First-principles data

| formula | space group | method | remark | E<sub>f</sub> [eV atom⁻¹] |
|---|---|---|---|---|
| BaSbAs | P21/m | DFT-HSE06 | doubtful: it includes the strain energy of another functional's geometry | -0.9 |
| Zr<sub>3</sub>MnIn<sub>6</sub> | No. 6 | DFT-PBEsol | - | -0.2 |